Calculated properties

With DFT-PBE, we obtain for Sr2TiMoO6 (No. 87) a lattice constant a of 5.615 Å, a lattice constant c of 7.949 Å, a density of 5.501 g/cm³ and a mean distance to the nearest neighbour of 2.142 Å.